## OH-terminated α-cristobalite SiO2(101) with 4.9 OH nm⁻² as single silanols, reaction O-GaMe2* + glycol → O-GaMe(OCH2CH2OH)* + CH4 (co-reactant's ligand exchange; following O-H* + GaMe3 → O-GaMe2* + CH4; the grafted Ga is bonded to one O and one OH of the surface), 1.63 nm² cell
HSE06-D3(BJ)//r²SCAN+rVV10 results
remark: not checked against measurements; includes a rearrangement of the surface
adsorption energy before reaction (negative if bound): -1.23 eV

## adatom-reconstructed clean Si(111)-2×2, reaction GeH3CH3(g) → GeH2CH3* + H* (dissociative adsorption; GeH2CH3 goes to the Si rest atom and H to the Si adatom) at an adatom and the nearest rest atom (bare Si and bare Si), 1.54 nm² cell
rev-vdW-DF2//r²SCAN+rVV10 results
remark: not checked against measurements
adsorption energy before reaction (negative if bound): -0.35 eV
reaction energy (from the separated reactants to the product): -1.92 eV

## Ge(110):H (1 H per top Ge), etch step (*Ge)(*GeH)2GeBr + HBr(g) → (*GeH)2GeBr2 + *GeH (HBr breaking the Ge-Ge back bond), 1.36 nm² cell
HSE06-D3(BJ)//r²SCAN+rVV10 with a ωB97M-V cluster correction results
remark: not checked against measurements
adsorption energy before reaction (negative if bound): -0.22 eV
reaction energy (from the separated reactants to the product): -0.21 eV